Simulation summary

## Au/ML-WS$_{2}$ (single adatom) at 1.5% biaxial tension
transition-state theory on rev-vdW-DF2 results
remark: the same calculation in r2SCAN+rVV10 missed its lab check on barriers; the prefactor is assumed, and may be tenfold off; only a scale, as the barrier is under 3 kT
rate per path of hopping in the easiest direction (25 °C): 5.6e+11 s⁻¹
rate per path of hopping in the easiest direction (100 °C): 1.1e+12 s⁻¹
rate per path of hopping in the easiest direction (250 °C): 2.8e+12 s⁻¹
rate per path of hopping in the easiest direction (400 °C): 4.8e+12 s⁻¹

## single chromium atom on the (0001) face of hafnium
transition-state theory on PBEsol results
remark: the same calculation in r2SCAN+rVV10 missed its lab check on barriers; only a scale, as the barrier is under 3 kT
rate per path of hopping in the easiest direction (25 °C): 2.7e+11 s⁻¹
rate per path of hopping in the easiest direction (100 °C): 4e+11 s⁻¹
rate per path of hopping in the easiest direction (250 °C): 6.2e+11 s⁻¹
rate per path of hopping in the easiest direction (400 °C): 7.9e+11 s⁻¹

## single In adatom on clean AlN(10$\bar{1}$0)
transition-state theory on PBEsol with r2SCAN+rVV10's prefactor results
remark: the same calculation in r2SCAN+rVV10 missed its lab check on barriers
rate per path of hopping in the easiest direction (25 °C): 6.9e+10 s⁻¹

## one Ta adatom on the Rh(111) surface biaxially compressed by 1.5%
transition-state theory on RPBE with PBEsol's prefactor results
remark: not checked against measurements
rate per path of hopping in the easiest direction (25 °C): 1.4e+06 s⁻¹
rate per path of hopping in the easiest direction (100 °C): 2.5e+07 s⁻¹
rate per path of hopping in the easiest direction (250 °C): 6.6e+08 s⁻¹
rate per path of hopping in the easiest direction (400 °C): 4.1e+09 s⁻¹

## single Al atom adsorbed on Si(111) with a monolayer of F (one atop each top-layer Si atom)
transition-state theory on PBEsol with r2SCAN+rVV10's prefactor results
remark: the same calculation in r2SCAN+rVV10 missed its lab check on barriers; an idealized termination; only a scale, as the barrier is under 3 kT
rate per path of hopping in the easiest direction (25 °C): 1.9e+11 s⁻¹
rate per path of hopping in the easiest direction (100 °C): 3e+11 s⁻¹
rate per path of hopping in the easiest direction (250 °C): 5.1e+11 s⁻¹
rate per path of hopping in the easiest direction (400 °C): 6.9e+11 s⁻¹

## single Co adatom on Ta(110) with 0.25 ML Ru substituted into the top layer
transition-state theory on RPBE with r2SCAN+rVV10's prefactor results
remark: not checked against measurements; the added element's arrangement is assumed
rate per path of hopping in the easiest direction (25 °C): 150 s⁻¹
rate per path of hopping in the easiest direction (100 °C): 18000 s⁻¹
rate per path of hopping in the easiest direction (250 °C): 4.3e+06 s⁻¹
rate per path of hopping in the easiest direction (400 °C): 9.1e+07 s⁻¹

## single iridium atom on the (100) face of molybdenum
transition-state theory on r2SCAN+rVV10 with PBEsol's prefactor results
remark: this method missed its lab check on barriers; the slab's magnetism may be an artefact
rate per path of hopping in the easiest direction (25 °C): 3.9e-10 s⁻¹
rate per path of hopping in the easiest direction (100 °C): 9e-06 s⁻¹
rate per path of hopping in the easiest direction (250 °C): 0.85 s⁻¹
rate per path of hopping in the easiest direction (400 °C): 490 s⁻¹

## lone Ni adatom on bare wurtzite ZnO(10$\bar{1}$0)
transition-state theory on rev-vdW-DF2 with r2SCAN+rVV10's prefactor results
remark: the same calculation in r2SCAN+rVV10 missed its lab check on barriers; the adatom is metastable, as it's lower once it enters or rearranges the surface; assumes that the spin changes freely along the path
rate per path of hopping in the easiest direction (25 °C): 630000 s⁻¹
rate per path of hopping in the easiest direction (100 °C): 1.5e+07 s⁻¹
rate per path of hopping in the easiest direction (250 °C): 5.4e+08 s⁻¹
rate per path of hopping in the easiest direction (400 °C): 4e+09 s⁻¹

## one Pt adatom on the Co(0001) surface biaxially compressed by 1.5%
transition-state theory on RPBE results
remark: not checked against measurements
rate per path of hopping in the easiest direction (25 °C): 8.9e+09 s⁻¹
rate per path of hopping in the easiest direction (100 °C): 2.5e+10 s⁻¹

## single Co adatom on Ru(0001) with 0.25 ML Pt substituted into the top layer
transition-state theory on r2SCAN+rVV10 results
remark: not checked against measurements; the added element's arrangement is assumed
rate per path of hopping in the easiest direction (25 °C): 2e+07 s⁻¹
rate per path of hopping in the easiest direction (100 °C): 2.1e+08 s⁻¹
rate per path of hopping in the easiest direction (250 °C): 3.1e+09 s⁻¹
rate per path of hopping in the easiest direction (400 °C): 1.4e+10 s⁻¹

## single Os adatom on clean TiN(100)
transition-state theory on rev-vdW-DF2 with r2SCAN+rVV10's prefactor results
remark: the same calculation in r2SCAN+rVV10 missed its lab check on barriers
rate per path of hopping in the easiest direction (25 °C): 0.79 s⁻¹
rate per path of hopping in the easiest direction (100 °C): 240 s⁻¹
rate per path of hopping in the easiest direction (250 °C): 160000 s⁻¹
rate per path of hopping in the easiest direction (400 °C): 5.8e+06 s⁻¹

## a single In adatom on bare tetragonal W2N(001), of the β-Mo2N type
transition-state theory on r2SCAN+rVV10 with rev-vdW-DF2's prefactor results
remark: this method missed its lab check on barriers; the slab's magnetism may be an artefact; the surface is metastable, as it has a lower form
rate per path of hopping in the easiest direction (25 °C): 1.6 s⁻¹
rate per path of hopping in the easiest direction (100 °C): 470 s⁻¹
rate per path of hopping in the easiest direction (250 °C): 320000 s⁻¹
rate per path of hopping in the easiest direction (400 °C): 1.2e+07 s⁻¹

## a single Cl adatom on bare rutile TiO2(110)
transition-state theory on rev-vdW-DF2 with r2SCAN+rVV10's prefactor results
remark: the same calculation in r2SCAN+rVV10 missed its lab check on barriers; depends on the slab's thickness
rate per path of hopping in the easiest direction (25 °C): 560000 s⁻¹
rate per path of hopping in the easiest direction (100 °C): 1.3e+07 s⁻¹
rate per path of hopping in the easiest direction (250 °C): 4.9e+08 s⁻¹
rate per path of hopping in the easiest direction (400 °C): 3.7e+09 s⁻¹

## single Co adatom on Cu(111) with 0.25 ML Pd substituted into the top layer
transition-state theory on PBEsol with r2SCAN+rVV10's prefactor results
remark: not checked against measurements; the added element's arrangement is assumed
rate per path of hopping in the easiest direction (25 °C): 4.4e+09 s⁻¹
rate per path of hopping in the easiest direction (100 °C): 1.4e+10 s⁻¹
rate per path of hopping in the easiest direction (250 °C): 5.5e+10 s⁻¹

## lone Zn adatom on the H-terminated diamond(111) surface, one H per top-layer C atom
transition-state theory on rev-vdW-DF2 results
remark: the same calculation in r2SCAN+rVV10 missed its lab check on barriers; a barrier under about 0.01 eV isn't resolved; the prefactor is assumed, and may be tenfold off; only a scale, as the barrier is under 3 kT
rate per path of hopping in the easiest direction (25 °C): 6e+12 s⁻¹
rate per path of hopping in the easiest direction (100 °C): 7.5e+12 s⁻¹
rate per path of hopping in the easiest direction (250 °C): 1.1e+13 s⁻¹
rate per path of hopping in the easiest direction (400 °C): 1.4e+13 s⁻¹

## one gallium atom adsorbed on a 1T-phase PtSe$_{2}$ monolayer
transition-state theory on HSE06//r2SCAN+rVV10 with r2SCAN+rVV10's prefactor results
remark: the same calculation in r2SCAN+rVV10 missed its lab check on barriers; the program warned about an electronic state; may depend on the cell and k-mesh; only a scale, as the barrier is under 3 kT
rate per path of hopping in the easiest direction (400 °C): 1.7e+11 s⁻¹